Computed values

Bi2Sb2Se3Te3 (C2/m, No. 12) by MACE-MPA-0+D3(BJ) (machine-learned potential) -> lowest zone-center optical phonon frequency (negative if imaginary) 43.98 cm-1
BInP2 (P-4m2, No. 115), tin on the indium site, 1 of 8 replaced by PET-OMat-S (machine-learned potential) -> substitution energy 0.58 eV
rhombohedral lanthanum oxyfluoride(0001) slab, 20.1 Å thick layer by HSE06@PBE -> calculated lowest direct band-gap energy E_dir 6.371 eV
CoCuNi(100) slab (Imm2, No. 44), 4.9 Å thick layer by PBEsol -> surface energy per unit area 2.48 J/m2